First-principles data

At the HSE06 on r2SCAN geometries level, an O atom (bonded to 4 Zn; 2.70 Å from the defect) at an O vacancy holding one H (charge -1; as H on metal; the missing O was bonded to 2 In and 1 Zn; nearest metals In at 1.7 Å, Zn at 1.8 Å, In at 2.6 Å, Zn at 2.8 Å and In at 3.0 Å) in amorphous In-Zn oxide (In:Zn = 1:5) (remark: such values missed their lab check; a learned potential made the glass; it may ionize in a larger cell; metals trap two of the electrons, and in HSE06 such forms are almost never as stable as charge +1; the sign means little, as η is near 1) shows a NQCC C_Q for ¹⁷O of -1.93 MHz.

According to HSE06 on r2SCAN geometries, an O atom (bonded to 2 In, 1 Ga and 1 Zn; 3.10 Å from the defect) at an O vacancy holding one H (charge +1; as H on metal; the missing O was bonded to 2 In and 2 Ga; nearest metals Ga at 1.9 Å, In at 2.3 Å, Ga at 2.5 Å, In at 2.8 Å and Ga at 3.6 Å) in amorphous multicomponent oxide with In, Ga and Zn cations in a mole ratio of 2:3:1 (remark: such values missed their lab check; a learned potential made the glass) has a NQCC C_Q for ¹⁷O of -2.34 MHz.